Simulation summary

Crystal; Symmetry; System; Method; Remark; Result; experiment
BaAg2GeSe2S2; No. 42; -; r2SCAN meta-GGA; -; CBM effective mass 0.19 m0; -
V2Mo; No. 139; (110) slab, 8.5 Å film; r2SCAN meta-GGA; -; "average distance from each atom to its closest neighbor 2.519 Å; distance between the top and bottom atomic planes of the slab 6.416 Å; separation of the closest pair of atoms 2.492 Å"; -
Ta2C; P-31m; -; PET-OMat-S (machine-learned potential); -; ΔHf -0.59 eV per atom; Ta2C (P-3m1): formation enthalpy = -51 kcal/mol (298 K)
AgTlI2; No. 140; I_i× defect, 32-atom cell, from the pure elements; HSE06 hybrid DFT; doubtful: it includes the strain energy of another functional's geometry; defect formation energy 1.60 eV; -
Nb4SnC2S; No. 187; -; r2SCAN meta-GGA; -; N(E) within ~0.4 eV of EF 0.441 states/eV per atom; -
weberite-type Ca2Sb2O7; -; -; r2SCAN meta-GGA; -; ΔHf -2.42 eV per atom; -
Pd3Ag5; No. 65; In_Ag defect (site 2 of 3), 1 in 20; DFT (PBEsol); -; substitution energy E_sub -1.35 eV; -
HfGe2; No. 180; -; DFT-LDA; -; N(E) within ~0.2 eV of EF 0.377 states/eV per atom; -